formula	space group	system	functional	remark	surface formation energy [J/m2]
IrY₃O₆	R3̄	(213̄4)-oriented surface	r2SCAN	-	1.42
AuK₂P	Cmcm	(100)-oriented surface	r2SCAN+rVV10	-	0.41
WSi	P2₁3	(221)-oriented surface	r2SCAN	-	2.57
Hf4NiGa	P4/mcc	(101) surface	r2SCAN	-	1.98
In₃YN₄	Cm	(010)-oriented surface	r2SCAN	-	1.36
Al₉Fe₂	P2₁/c	(110)-oriented surface	r2SCAN	-	1.31
Ac3SiTe2	Fddd	(103) surface	r2SCAN+rVV10	-	0.66
BiTi₃	Cmcm	(010)-oriented surface	r2SCAN	-	0.86
YKTe₂	R3̄m	(101̄4)-oriented surface	r2SCAN+rVV10	-	0.41
SrP	P6̄2m	(112̄0)-oriented surface	r2SCAN	-	0.74
h-RuHfP	-	(112̄1)-oriented surface	r2SCAN	-	1.75
Mo₂MgO₅	Cmcm	(011)-oriented surface	r2SCAN	-	0.92
MnPd7	Fm-3m	(331) surface	r2SCAN	-	1.75
NiMnSi₂	P2₁	(010)-oriented surface	r2SCAN	-	1.68
AlCa₃N₃	P2₁/c	(011)-oriented surface	r2SCAN	-	1.23
fcc yttrium dihydride	-	(110)-oriented surface	r2SCAN	-	1.13
L12 Ni₃Ge	Pm3̄m	(211)-oriented surface	r2SCAN	-	2.12
Al₂SiTe	I4̄2d	(101)-oriented surface	r2SCAN+rVV10	may be polar	0.94
Mn₂VB₄	Immm	(001)-oriented surface	r2SCAN	-	2.39
BI₃ (boron iodide)	P6₃/m	(112̄0)-oriented surface	r2SCAN+rVV10	-	0.14
NbFeBa₄O₈	P2₁/c	(102̄)-oriented surface	r2SCAN	-	0.75
AlTi₈C₄	I4/m	(100)-oriented surface	r2SCAN	-	2.17
VMg₂O₃	P3̄m1	(101̄3)-oriented surface	r2SCAN+U	may be polar	1.60
half-Heusler IrZrAs	F4̄3m	(100)-oriented surface	r2SCAN	-	1.96
AgZn2AlS4	I-42m	(001) surface	r2SCAN	-	0.63
BeMgTe₂	I4̄2d	(114)-oriented surface	r2SCAN+rVV10	-	0.65
Ni₂TiO₄ (nickel orthotitanate)	Fd3̄m	(210)-oriented surface	r2SCAN+U	-	1.73
NdTiBi3	Pbcm	(110) surface	r2SCAN+rVV10	-	0.82
SnTi₂CaO₆	Amm2	(010)-oriented surface	r2SCAN	-	0.99
SeI₂ (selenium diiodide)	P4₂/mnm	(210)-oriented surface	r2SCAN+rVV10	-	0.12
Co₂HfB₂	I4/mmm	(001)-oriented surface, non-spin-polarized	r2SCAN	-	2.91
Fe3Au	P4/mmm	(101) surface	r2SCAN	-	1.75